Simulation summary

H₂(ads) → 2 H(ads) on mixed-terminated (Al/Ir) IrAl(110) was studied in r²SCAN+rVV10//rev-vdW-DF2 (remark: the same calculation in rev-vdW-DF2 missed its lab check; it probably has a faster way to split; the saddle is mainly another motion than the bond's breaking), where its activation energy from the adsorbed reactant equals 0.03 eV and its apparent activation energy relative to the gas-phase reactant equals -0.01 eV.
Within rev-vdW-DF2, the reaction SiFI* → SiF* + I* on Si-terminated tetragonal WSi2(112) (remark: this method missed its lab check; the saddle is mainly another motion than the bond's breaking) is found to have an activation energy from the adsorbed reactant of 0.06 eV.